Calculated properties

Y₆Al₂C (space group Fm3̄m), (111) surface, t_film = 16.6 Å
functional: r²SCAN+SOC
DOS near E_F (about ±0.2 eV): 0.635 states/eV per atom